DFT results

PbNa3Se (space group R-3m) by r²SCANh → total magnetic moment per atom 0.00 μB/atom
MgGeO6H6 (space group R-3) by HSE06+D3 → total magnetic moment per atom 0.00 μB/atom
Co3AsP (space group Fd-3m) by r²SCAN+rVV10 → total magnetic moment per atom 0.00 μB/atom
ordered Sr0.6Ca0.4O (space group Cmmm) by DFT-r2SCAN → total magnetic moment per atom 0.00 μB/atom
KBaMnFeVO9P (space group C2/m) by r²SCAN+U → total magnetic moment per atom 0.00 μB/atom
InRhRuSb4 (space group Pc) by r²SCAN+rVV10 → total magnetic moment per atom 0.00 μB/atom
ordered Sr0.375Ca0.625MnO3 (space group Pm) by DFT-r2SCAN → total magnetic moment per atom 0.00 μB/atom
Mn5Co4LiSi10N20 (space group I-4) by DFT-r2SCAN → total magnetic moment per atom 0.30 μB/atom
Ti2AsF (space group Pc) by r²SCAN+rVV10 (remark: the magnetic order is undecided) → total magnetic moment per atom 0.08 μB/atom
ordered Ba1.5Sr0.5TiTcO6 (space group Pn-3m) by DFT-r2SCAN → total magnetic moment per atom 0.00 μB/atom
Sn2AlCu (space group Cmce) by DFT-r2SCAN → total magnetic moment per atom 0.00 μB/atom
Fe3Cr3Si2P (space group P-62m) by DFT-r2SCAN → total magnetic moment per atom 0.00 μB/atom
CrPdSe3 (space group P2_1/m) by r²SCAN+rVV10 (remark: the magnetic order is undecided) → total magnetic moment per atom 0.15 μB/atom
Ti3RuGa2Ge3 (space group P21) by DFT-r2SCAN (remark: the magnetic order is undecided) → total magnetic moment per atom 0.04 μB/atom
Ca2OClF (space group I-4m2) by DFT-r2SCAN → total magnetic moment per atom 0.00 μB/atom
Cs5Ge2TeS6 (space group C2/m) by DFT-r2SCAN → total magnetic moment per atom 0.00 μB/atom